DFT results

At the rev-vdW-DF2 level, the band of the bend of OH bonded to two Zr (one mode per cell) at the reacting site before the step O-H* + SiMe3(NMe2) → O-SiMe3* + HNMe2 on hydroxylated (-111) surface of monoclinic ZrO<sub>2</sub> with 4.5 bridging OH groups per nm² (slab model with a cell area of 1.3 nm²) (remark: such values missed their lab check in r2SCAN+rVV10) shows a harmonic vibrational frequency of 753 cm^-1.

According to a collision-limit estimate on ωB97M(2)//PBE0-D3(BJ), the gas-phase reaction SiCl3(OiPr) → SiCl3 + OiPr (remark: not checked against measurements) has a log10 of an upper bound on the high-pressure rate constant in s⁻¹ at 200 °C of -35.9, a log10 of an upper bound on the high-pressure rate constant in s⁻¹ at 300 °C of -26.2 and a log10 of an upper bound on the high-pressure rate constant in s⁻¹ at 400 °C of -19.3.

According to rev-vdW-DF2, the reaction 1/2 [RuF5]2(g) + 5/2 HCHO(g) → Ru(s) + 5/2 CO(g) + 5 HF(g) (remark: this method missed its lab check, putting depositions too far uphill) has a ΔE<sub>elec</sub> of reaction of -2.44 eV, a thermodynamic driving force as ΔG of reaction at 200 °C, each gas at 1 bar of -5.58 eV, a thermodynamic driving force as ΔG of reaction at 300 °C, each gas at 1 bar of -6.21 eV and a thermodynamic driving force as ΔG of reaction at 400 °C, each gas at 1 bar of -6.83 eV.

According to HSE06 on r2SCAN geometries, a Ga atom (bonded to 5 O; 3.99 Å from the defect) at interstitial H (charge -1; as H on metal; nearest metals Ga at 1.6 Å, Ga at 2.5 Å, Ga at 2.6 Å, Ga at 2.8 Å and Ga at 3.7 Å) in amorphous Ga<sub>2</sub>O<sub>3</sub> (a-Ga<sub>2</sub>O<sub>3</sub>) (remark: such values missed their lab check; a learned potential made the glass; usually not the lowest form at this charge; includes a lasting rearrangement of the glass) has a C_Q(⁷¹Ga) of -11.9 MHz.

At the LAK on r2SCAN geometries level, an In atom (bonded to 6 O at 2.07 to 2.31 Å) (the higher in coupling of 2 such) in amorphous In-Zn mixed oxide with a molar In-to-Zn ratio of 1:1 (quenched sample no. 2, free of defects) (remark: such values missed their lab check, which had only other elements; a learned potential made the glass) shows a ¹¹⁵In nuclear quadrupole coupling constant (C_Q) of 191 MHz.

According to PBEsol on HSE06 geometries, a carbon–carbon defect pair (C<sub>O</sub>–C<sub>O</sub>) in alpha-quartz silica (charge +1, spin 1/2, about C1 symmetry, nucleus: Si with 3 O at 1.60 to 1.61 Å and 1 C at 1.87 Å, 1.87 Å from the atom with the most spin) (remark: this charge is never the stable one; the isotropic part lacks core polarization) has an isotropic hyperfine constant a(²⁹Si) of -39.6 MHz and a silicon-29 dipolar hyperfine coupling constant (A∥ − A<sub>iso</sub>)/2 of -4.80 MHz.

At the PBE0-D3(BJ)//ωB97X-D3(BJ) level, the gas-phase bond fission of AuCl(PF<sub>3</sub>) yielding Au(PF<sub>3</sub>) + Cl (remark: not checked against measurements) shows an energy required to break the bond at T = 0 K of 4.50 eV.

According to ωB97X-D3(BJ), gaseous BiF3 (name: bismuth trifluoride) has a zero-point vibrational energy (ZPVE) of 0.145 eV.

At the optB88-vdW//rev-vdW-DF2 level, SiFCH3(ads) → SiCH3(ads) + F(ads) on Si-terminated CoSi2(111) (remark: not checked against measurements) shows an energy of reaction with all species adsorbed separately of 0.28 eV.

According to harmonic transition-state theory on optB88-vdW//rev-vdW-DF2, the reaction Co(EtCp)* + O* → Co(cyclo[C(CHCH3)CHCHCHCH])* + OH* on Co(0001) (remark: the same calculation in rev-vdW-DF2 missed its lab check on barriers) has a log10 of the forward rate constant in site⁻¹ s⁻¹ at 200 °C and unit coverages of 2.7, a log10 of the forward rate constant in site⁻¹ s⁻¹ at 300 °C and unit coverages of 4.5, a log10 of the forward rate constant in site⁻¹ s⁻¹ at 400 °C and unit coverages of 5.8 and a log10 of the reverse rate constant in s⁻¹ at 300 °C, per site at unit coverages of 9.4.

According to a mean-field microkinetic model on optB88-vdW//rev-vdW-DF2 (worse than guessing on published processes), thermal ALD of Al3Ti on Al-terminated Al3Ti(110) from Ti(N(CH3)2)2Cl2, then Al(CH3)3, then H2 (doses: 10 Pa for 2 s then 100 Pa for 10 s then 100 Pa for 10 s, with 5 s purges) (remark: this model missed its lab check; growth from the precursor alone may be false; the model has no sink for the precursor's carbon, so any that stays limits growth; saturation is unsure, as dense layers rebuild the surface; the cycles deposit an excess of the co-reactant's metal, with solid AlN favoured; the co-reactant alone keeps depositing its own metal; the precursor alone deposits more if its residues can form a compound) has a net Al GPC at 400 °C of 2.8 atoms/nm² and a net Ti GPC at 400 °C of 0.00 atoms/nm².

According to RPBE, an aluminum atom occupying a silicon lattice site in WSi<sub>2</sub> (tungsten disilicide) [I4/mmm, #139] (remark: not checked against measurements) has a ΔE<sub>f</sub> relative to the most stable Al site (W-rich limit set by E<sub>f</sub> = 0 for a native defect) of 0.00 eV, a ΔE<sub>f</sub> relative to the most stable Al site (Si-rich limit set by E<sub>f</sub> = 0 for a native defect) of 0.61 eV and a formation energy above that of the most favorable Al site, for chemical potentials at the middle of their allowed range of 0.00 eV.

At the PBEsol ΔSCF on r2SCAN+rVV10 geometries level, a Si atom (bonded to 2 C and 2 N, and to O of the surface) of intact adsorbed SiMe2(NMe2)2 on p(2×1)-O/Mo(110) (0.5 ML, threefold hollow) (coverage 0.89 × 10¹⁴ cm⁻²) (remark: its lab check passed, but had no case like this) shows a Si 2p3/2 binding energy (referenced to the Fermi level, calibrated to one measured line) of 101.22 eV.

At the r2SCAN+rVV10 level, the reaction Hf(NEtMe)4 → Hf(NEtMe)3* + NEtMe* (Hf(NEtMe)4 = tetrakis(ethylmethylamido)hafnium) on Pt (111), bare (1.07 nm² periodic slab model) (remark: crowded by its periodic images; its electronic state is in doubt; the saddle may be that of another motion) shows a transition-state Bader charge of the reacting Hf atom of 2.31 e and a transition-state Bader charge of the reacting N atom of -0.92 e.

According to RPBE on rescaled r2SCAN geometries, a substrate-free layer, 0.66 nm thick, parallel to the (100) plane of CoSi (cobalt monosilicide) [P2<sub>1</sub>3, #198] (thickness 12 atomic layers, two mixed Co/Si surfaces, each cut 0.87 Å above the underlying Co/Si layer) (remark: functionals differ widely on its moments) has an electronic density of states at the Fermi energy, N(E<sub>F</sub>) of 0.490 states/(eV atom).

At the r2SCAN level, a carbon–silicon defect pair (C<sub>Si</sub>–Si<sub>C</sub>) in 4H-silicon carbide [P6<sub>3</sub>mc, #186] (4H polytype, charge 0, Cs symmetry, local vibrational mode: the 4th highest of 4, mainly a stretch of C-C, in a phonon gap) shows a proportion of the vibrational mode's kinetic energy localised on one carbon atom 1.67 Å from the defect's carbon of 0.57, a proportion of the vibrational mode's kinetic energy localised on the carbon of the defect of 0.10, a proportion of the vibrational mode's kinetic energy localised on one carbon atom 1.66 Å from the defect's carbon of 0.05 and a proportion of the vibrational mode's kinetic energy localised on one carbon atom 1.65 Å from the defect's carbon of 0.03.

According to transition-state theory on optB88-vdW//r2SCAN+rVV10, (cyclopentadienyl)tris(dimethylamido)hafnium adsorbed on a full inhibitor layer of benzenethiol (bound by PhSH → C6H5S* + ½ H2; 5.4 per nm²) on bare Cu(111) (1.48 nm² cell) (remark: not checked against measurements; with estimated vibrations) has a log10 of the molecular desorption rate constant in s⁻¹ at 150 °C of 9.8, a log10 of the molecular desorption rate constant in s⁻¹ at 250 °C of 11.6 and a log10 of the molecular desorption rate constant in s⁻¹ at 350 °C of 12.8.

At the HISS level, interstitial H near the monoclinic HfO<sub>2</sub>(001)/amorphous SiO<sub>2</sub> interface (0.5 Å inside a-SiO<sub>2</sub> from interface 1, coordinated by 1 O (q = +1) or 2 Hf (q = -1)) (remark: one site in one model; a metastable level in HSE06; the H stays a proton, with its electrons on the stack's own atoms; the same calculation in HSE06 missed its lab check) shows a +1/0 transition energy with respect to the valence-band top of monoclinic HfO<sub>2</sub> of 6.11 eV.

According to LDA, Si-alloyed anatase TiO<sub>2</sub> with 1 Si on the Ti sublattice per 8 formula units ((001) thin film, +2% in-plane biaxial strain, P-42m, ideal anatase cell setting with a ≤ b) (remark: the same calculation in r2SCAN+rVV10 missed its lab check; r2SCAN+rVV10 missed a lab check of how strain shifts anatase's soft mode) has a soft TO mode frequency for E ∥ a of 122 cm^-1, a soft-mode frequency along the b axis of 122 cm^-1, a soft-mode frequency ω<sub>s</sub> in the c direction of 232 cm^-1, a relative weight of the soft mode in the phonon part of the permittivity (E ∥ a) of 0.17, a fractional soft-mode contribution to ε<sub>ion</sub> along b of 0.17 and a proportion of the ionic dielectric response along c arising from the soft phonon of 0.12.

At the r2SCAN+rVV10 with spin–orbit coupling level, Al adatom on freestanding monolayer 1T-ZrS<sub>2</sub> (remark: a shallow level, mostly set by the cell's size; depends on the cell's size; such values missed their lab check) shows a (0/+) charge transition level above the VBM of 1.28 eV, a (0/+) charge transition level below the CBM of 0.21 eV and a vacuum-referenced (+1/0) charge transition level of -5.48 eV.

According to r2SCAN-D4//ωB97X-D3(BJ), the gas-phase dissociative ionization e⁻ + SiF(OEt) → SiF + OEt⁺ (rearranged) + 2 e⁻ (remark: not checked against measurements) has an E<sub>th</sub> (thermochemical, 0 K) of 11.16 eV.

According to a mean-field microkinetic model on RPBE//rev-vdW-DF2 (worse than guessing on published processes), AB-type thermal ALD of TiSi (A = TiBr<sub>4</sub>, B = Si<sub>2</sub>H<sub>6</sub>) on Si-terminated TiSi(210) (lattice constants b < c < a) (doses: 10 Pa for 2 s then 100 Pa for 10 s, with 5 s purges) (remark: this model missed its lab check; no growth of TiSi; that may be false, as this functional puts deposition too far uphill; the amount may depend on the film's assumed reach) has a net Si GPC at 400 °C of 0.00 atoms/nm² and a net Ti GPC at 400 °C of 0.00 atoms/nm².

According to CCSD(T)//ωB97X-D3(BJ), the gas-phase ligand exchange SiCl4 + SiH(CH3)3 → SiHCl3 + SiCl(CH3)3 (remark: not checked against measurements) has an enthalpic barrier at 298 K from infinitely separated reactants along the singlet reaction path of 177.0 kJ mol⁻¹.

According to optB86b-vdW on r2SCAN geometries, Fe on Al's site in NiAl [Pm-3m] (remark: not checked against measurements) has a Fe impurity formation energy, referenced to bulk Fe and bulk Al of 1.49 eV.